According to SevenNet-l3i5 (machine-learned potential), Au7Cu2 (P-31m) has a volume of 16.9 Å³ per atom.